The (10-10) facet of trigonal Au5CuSn6 (P-3m1) (11.4 Å film) was studied in DFT (PBE), where its computed band-gap energy equals 0.00 eV.

Within DFT (PBE), the (001) surface of theta-Al2O3 (C2/m) (11.0 Å film) is found to have a conduction band minimum below the vacuum level of 3.82 eV. Experiment gives Al2O3 (phase not stated) an electron affinity of 1 eV.

Within r2SCAN0, Mg substituting for Si (site 4 of 4) in SnSi4 (C2/m) (1 in 24) (remark: doubtful) is found to have a net spin magnetization integrated over the cell of 0.497 μ_B and a largest on-site spin moment of 0.041 μ_B.

A S dopant on a Te site in hexagonal WTiSe2Te2 (P-6m2) (1 in 8) was studied in rev-vdW-DF2, where its DOS within ~0.4 eV of E_F equals 0.494 states/eV per atom.